Simulation summary

Compound & Symmetry & System & Functional & Remark & Result \\
\hline
bare Mo(110) surface & - & reaction [C2H5O]* + Mo(PhEt)2 → [C2H5O]Mo(PhEt)* + PhEt (Mo(PhEt)2 = bis(ethylbenzene)molybdenum) at a full inhibitor layer of ethanol (bound by EtOH → C2H5O* + ½ H2; 5.9 per nm²), 10 Pa gas pressure, 1.54 nm² cell & transition-state theory on rev-vdW-DF2//r2SCAN+rVV10 & not checked against measurements; from a constrained structure, not a true saddle; with estimated vibrations & log10(k/s⁻¹) from the adsorbed state at 250 °C -25.4 \\
monoclinic hafnia & - & Sr$_\text{Hf}$, spin magnetic moments of 2 and 1 μB in charge states +2 and +1, respectively, metastable in charge state +1 & HISS + one-dimensional multiphonon theory with HSE06 coupling & the host also self-traps holes; such values missed their lab check badly, and real capture can be far faster & direct nonradiative multiphonon hole capture cross section at room temperature, initial charge state +1 1.7e-17 cm² \\
ZrN & Fm-3m & C trapped at a vacancy of Zr, C next to 1 N, host N displaced off the lattice sites, including the vacancy's formation, C taken from diamond, removed Zr referred to the pure element & RPBE on rescaled r2SCAN geometries & not checked against measurements & dissolution energy neglecting zero-point vibrations 5.32 eV \\
sinoite (disilicon dinitride oxide) & - & C$_\text{N}$-V$_\text{O}$ complex, charge 0, spin 1/2, about C1 symmetry, nucleus: Si with 2 N at 1.76 to 1.77 Å and 1 C at 1.84 Å, 1.84 Å from the atom with the most spin & HSE06 & the isotropic part lacks core polarization & A$_{iso}$(²⁹Si) 39.2 MHz; A$_{dip}$(²⁹Si) (A∥ = A$_{iso}$ + 2A_dip) 0.88 MHz \\
reaction Zn(Me-amd)(C2H5)* → Zn(Me-amd)* + C2H5* on Ru(0001) & - & Me-amd: N,N'-dimethylacetamidinate & harmonic transition-state theory on RPBE//rev-vdW-DF2 & no saddle, as the path falls straight to the products; a reactant or product has no intact minimum & log10 of the backward rate constant in site⁻¹ s⁻¹ at 300 °C and unit coverages 6.0 \\
intermetallic LiIrAl$_2$ & Fm-3m & - & r2SCAN + Boltzmann transport & this method missed its lab check & electron mean free path λ at 295 K, from the ρλ product and the phonon-limited resistivity 8.69 nm; current-weighted average mean free path of electrons at 295 K 10.1 nm \\
the gas-phase ion-pair formation e⁻ + Ni(OH)(acac) → Ni(OH)⁺ + acac⁻ + e⁻ & - & acac: acetylacetonato & r2SCAN-D4//ωB97X-D3(BJ) & not checked against measurements & thermochemical onset at 0 K 10.00 eV \\
aluminum nitride (AlN) & - & O$_\text{N}$-Si$_\text{Al}$ complex, charge-state-specific ground-state geometry & r²SCAN & not checked against measurements & lowest principal elastic dipole moment at charge 0 (positive sign: defect expands the lattice) -1.3 eV; middle principal value of the elastic dipole tensor P$_{ij}$ at q = 0 (positive = expands the crystal) -1.2 eV; maximum eigenvalue of the elastic dipole tensor P$_{ij}$ for q = 0 (positive = expansive) 12.5 eV \\
hydrogen at a Σ5 (001) twist grain boundary in face-centered cubic copper & - & interstitial solute, areal density 1.56 nm⁻² & PBEsol + Landauer transport & the same calculation in r2SCAN missed its lab check on pure metals' clean boundaries; may not be converged & impurity-induced excess boundary resistance (resistance × area) 0.030 fΩ m²; ASR (area-specific resistance) 0.190 fΩ m²; mean electron reflection probability 17.4 %; Landauer conductance per unit area 0.9166 ×10¹⁵ S/m² \\
NH$_2$/NH-terminated β-Si$_3$N$_4$(0001) (6.0 NH$_2$ nm⁻², 6.0 NH nm⁻²) & - & gain peak (mostly the bend of NH bonded to two Si) in the infrared difference spectrum (after less before, reacting groups only, field normal to the surface, 20 cm-1 line width) of the step N-H* + MoCl5 → N-MoCl4* + HCl, computational cell 1.5 nm² in area & r2SCAN+rVV10 & such values missed their lab check in r2SCAN+rVV10; the product may have lower forms & harmonic vibrational wavenumber ν̃ 1180 cm-1 \\
cation-substituted wurtzite AlN with 12.5 Mg and 12.5 Hf atoms per 100 cation sites and all dopants in every other cation layer perpendicular to the c axis & - & relaxed lattice, Al$_{36}$Mg$_6$Hf$_6$N$_{48}$ simulation cell & HSE06 & the same calculation in r2SCAN+rVV10 missed its lab check & kt2 (electromechanical coupling) 10.8 % \\
short-circuited SrMoO$_3$(001)/wurtzite Al$_{0.67}$Sc$_{0.33}$N(0001)/SrMoO$_3$(001) capacitor with MoO$_2$-terminated electrodes & - & 8 cation planes thick, ordered alloy with zigzag chains of the rarer cation, cubic perovskite SrMoO3 strained to fit the film, single domain, polarity named as it started, planes counted from the interface that the polarization points away from & r2SCAN+rVV10 & not checked against measurements; the film didn't stay uniform, so its phase and any polarization are only the starting ones; an electrode reconstructed; an interface reacted & out-of-plane polar displacement of cations relative to anions in cation layer 1 0.63 Å; out-of-plane polar displacement of cations relative to anions in cation layer 2 0.46 Å; out-of-plane polar displacement of cations relative to anions in cation layer 3 0.45 Å; out-of-plane polar displacement of cations relative to anions in cation layer 4 0.44 Å; out-of-plane polar displacement of cations relative to anions in cation layer 5 0.45 Å; out-of-plane polar displacement of cations relative to anions in cation layer 6 0.45 Å \\
amorphous oxide with a metal composition of In:Ga:Zn = 4:2:3 & - & In atom (neighbours O at 2.18, 2.18, 2.19, 2.19 and 2.20 Å; H at 1.89 Å; nearest metal Ga at 2.97 Å; 1.89 Å from the defect) at an O vacancy holding two H (charge 0; as two H on metals; the missing O was bonded to 3 In; nearest metals In at 1.9 Å, In at 2.2 Å, In at 2.3 Å, Zn at 2.9 Å and Zn at 3.2 Å) & HSE06 ΔSCF on r2SCAN geometries & not checked against measurements; a learned potential made the glass & indium 3d core-level binding energy minus its mean value in the film without defects -0.11 eV \\
NH$_3$ on EtCp-precovered Ir(111) (1.2 EtCp/nm²) & - & slab area 1.61 × 10⁻¹⁴ cm² per cell & RPBE//rev-vdW-DF2 & the same calculation in rev-vdW-DF2 missed its lab check on clean surfaces & adsorption energy (negative values indicate binding) -0.47 eV \\
amorphous-phase InGaZnO$_4$ & - & O atom (bonded to 2 In and 1 Ga; 2.68 Å from the defect) at an O vacancy holding one H (charge +1; as H on metal; the missing O was bonded to 3 In and 1 Zn; nearest metals Zn at 2.1 Å, In at 2.1 Å, In at 2.6 Å, In at 2.8 Å and Ga at 3.0 Å) & r²SCAN & such values missed their lab check; a learned potential made the glass; the structure isn't a minimum in HSE06 & ¹⁷O quadrupolar coupling constant C_Q 6.33 MHz; η$_Q$ 0.44 \\
gas-phase reaction Ge(vinyl)4 → GeH(vinyl)3 + C2H2 & - & - & transition-state theory on CCSD(T)//PBE0-D3(BJ) & not checked against measurements; a lower saddle may have been missed & log10 of the high-pressure-limit unimolecular rate constant k∞ in s⁻¹ at 200 °C -27.8; log10 of the high-pressure-limit unimolecular rate constant k∞ in s⁻¹ at 300 °C -20.6; log10 of the high-pressure-limit unimolecular rate constant k∞ in s⁻¹ at 400 °C -15.5 \\
H-passivated Si$_{0.5}$Ge$_{0.5}$(100)-2×1 surface with one H atom per dimer atom & - & loss peak (mostly the Si-H stretch of SiH bonded to three Ge) in the infrared difference spectrum (after less before, reacting groups only, field normal to the surface, 20 cm-1 line width) of the step Si-H* + HfCl4 → Si-HfCl3* + HCl, computational cell 1.2 nm² in area & r2SCAN+rVV10 & one random arrangement of the alloy; the product may have lower forms & harmonic vibrational wavenumber ν̃ 2160 cm-1 \\
bare W(110) surface & - & reaction Hf(OtBu)4 → C16H35HfO4* + H* (by C-H scission; Hf(OtBu)4 = tetrakis(tert-butoxo)hafnium) at a full inhibitor layer of bis(dimethylamino)dimethylsilane (bound by SiMe2(NMe2)2 → SiC4H12N* + C2H6N*; 1.3 per nm²), less one molecule per cell,, 1.48 nm² of surface per supercell & r2SCAN+rVV10 & - & r‡(C–H) for the reacting atoms 1.44 Å; r‡(H–W) for the reacting atoms 1.83 Å; r‡(C–W) for the reacting atoms 2.35 Å \\
isolated neutral Ru–Hg diatomic system & - & lowest electronic state found, head-on collision, vs. center-of-mass energy & scalar-relativistic MP2 & not checked against measurements & distance of closest approach at 1 eV 2.191 Å; distance of closest approach at 3 eV 2.017 Å; distance of closest approach at 10 eV 1.781 Å; distance of closest approach at 30 eV 1.523 Å; distance of closest approach at 100 eV 1.237 Å \\
gas-phase dissociative ionization e⁻ + ZrCpCl2 → ZrCpCl + Cl⁺ + 2 e⁻ & - & - & CCSD(T)//ωB97X-D3(BJ) & not checked against measurements & thermochemical onset at 0 K 18.04 eV \\
nickel monoaluminide (NiAl) & Pm-3m & Ir$_\text{Ni}$ & RPBE & not checked against measurements & E$_f$ − E$_f$,min for Ir sites, Ni-rich limit bounded by zero native defect formation energy 0.00 eV; E$_f$ − E$_f$,min for Ir sites, Al-rich limit bounded by zero native defect formation energy 0.00 eV; relative formation energy of Ir (most stable site = 0) at chemical potentials midway between the two limits 0.00 eV \\
amorphous SiO2 with 4.1 Si-CH3 per nm² & - & surface Si atom (bonded to 4 O, and to C of the adsorbate; 3.3 Å below the adsorbate-free surface's top heavy atom) beside intact adsorbed 1,3-dimethylimidazol-2-ylidene, coverage 0.69 per nm² & r2SCAN ΔSCF on r2SCAN+rVV10 geometries & its lab check passed, but had no case like this; one small patch, and a learned potential made the glass & Si 2p3/2 core ionization energy (relative to the vacuum level of the surface with no adsorbate, calibrated using one experimental peak) 107.69 eV; Si 2p3/2 relative binding energy (substrate line set to zero) -0.40 eV; Si 2p3/2 XPS shift due to initial-state effects, measured from the substrate's own peak -0.04 eV; final-state contribution to the Si 2p3/2 core-level shift relative to the substrate peak -0.36 eV \\
rock-salt Al$_{0.75}$Sc$_{0.25}$N doped with 16.7 at.% In (cation basis) & - & zero stress, one Al$_{28}$Sc$_{12}$In$_8$N$_{48}$ special quasirandom structure (SQS) & HSE06 on r2SCAN+rVV10 geometries & the same calculation in r2SCAN+rVV10 missed its lab check & energy relative to the wurtzite phase 261.8 meV per formula unit \\
the reaction Al(dmap)I2* → Al(dmap)I* + I* on Al-terminated θ-CuAl2(001) & - & dmap: 1-dimethylamino-2-propoxide & r2SCAN+rVV10//rev-vdW-DF2 & this method puts whole depositions too far uphill & ΔE$_{rxn}$ (species adsorbed separately) -0.10 eV \\
the gas-phase reaction Sb(NMe2)3 + HF → SbF(NMe2)2 + HNMe2 & - & - & ωB97M(2)//PBE0-D3(BJ) & not checked against measurements & ΔH_298K for the reaction -66.4 kJ mol⁻¹ \\
the aqueous equilibrium [Ru(H2O)6]³⁺ + C3H3N2⁻ ⇌ [Ru(C3H4N2)(OH)(H2O)4]²⁺ + H2O & - & ligand, in any protonation state: imidazole & ωB97M-V/C-PCM//B3LYP-D4 with no outer waters & the same calculation in ωB97M-V/SMD missed its lab check & lg K for complex formation at 25 °C 46.1 \\
CuAu-type BiLi & - & - & r²SCAN & not checked against measurements & G/A (ballistic) across (001) 0.422 ×10¹⁵ S/m²; G/A (ballistic) across (100) 0.768 ×10¹⁵ S/m²; G/A (ballistic) across (110) 0.866 ×10¹⁵ S/m²; G/A (ballistic) across (101) 0.707 ×10¹⁵ S/m²; G/A (ballistic) across (111) 0.832 ×10¹⁵ S/m²; orientation-averaged ballistic conductance per unit area 0.743 ×10¹⁵ S/m² \\
a 3-layer stack of WSe2 in AbA CaC AbA stacking & - & sites lettered from the bottom, anions in capitals, in an applied vertical field D/ε0, positive upward, atoms held fixed, steps are vacuum above minus below, without the applied field's own drop & r2SCAN+rVV10 & not checked against measurements & ΔV at D/ε$_0$ = -2 V/nm -3327.3 mV; ΔV at D/ε$_0$ = -1 V/nm -1663.3 mV; ΔV at D/ε$_0$ = -0.4 V/nm -665.3 mV; ΔV at D/ε$_0$ = 0 V/nm 0.0 mV; ΔV at D/ε$_0$ = 0.4 V/nm 665.3 mV; ΔV at D/ε$_0$ = 1 V/nm 1663.3 mV \\
bare buckled-dimer Si(100), p(2×2) cell, following HBr adsorption to 0.8 × 10¹⁴ molecules cm⁻² & - & periodic surface cell, 1.18 nm² in area & r2SCAN+rVV10 & - & mean QTAIM (Bader) atomic charge in the starting surface, surface Si subsequently bonded to 1 added Br -0.35 e; Q$_{Bader}$ (mean, after modification) of surface Si bonded to 1 added Br 0.52 e; starting mean length of the surviving Si–Si back bonds at surface Si to which 1 added Br will be bonded 2.334 Å; mean Si–Si back-bond length after modification, intact back bonds of surface Si bonded to 1 added Br 2.375 Å \\
F on S's site in free-standing monolayer 2H-MoS2 & - & - & dielectric-dependent range-separated hybrid r2SCAN & such values missed their lab check & trap level E$_t$ − E$_v$ (+/0) 1.45 eV; trap depth E$_c$ − E$_t$ (+/0) 1.31 eV; absolute (+1/0) transition level (vacuum level = 0) -5.21 eV; trap level E$_t$ − E$_v$ (0/−) 2.56 eV; trap depth E$_c$ − E$_t$ (0/−) 0.19 eV; absolute (0/-1) transition level (vacuum level = 0) -4.10 eV \\
amorphous Ga-Zn oxide (Ga:Zn = 1:1) & - & O atom (bonded to 2 Ga and 2 Zn; 2.43 Å from the defect) at interstitial H (charge -1; as a hydroxyl; nearest metals Ga at 2.4 Å, Zn at 2.4 Å, Zn at 2.7 Å, Zn at 3.1 Å and Zn at 3.2 Å) & LAK on r2SCAN geometries & such values missed their lab check; a learned potential made the glass; metals trap two of the electrons, and in HSE06 such forms are almost never as stable as charge +1; includes a lasting rearrangement of the glass & ¹⁷O quadrupolar coupling constant C_Q 1.68 MHz \\
gas-phase dissociative ionization e⁻ + ZrCpMe → ZrCp + CH3⁺ + 2 e⁻ & - & - & PBE0-D3(BJ)//ωB97X-D3(BJ) & not checked against measurements; a ground state's spin is unsure & thermochemical onset at 0 K 12.91 eV \\